First-principles data

Ba4TiAs4 [P-43n, no. 218] by HSEsol => magnetic moment per atom 0.00 μ_B/atom
Zr3Fe3BeSi2 [P-62m, no. 189] by r2SCAN (remark: the magnetic order is undecided) => magnetic moment per atom 0.71 μ_B/atom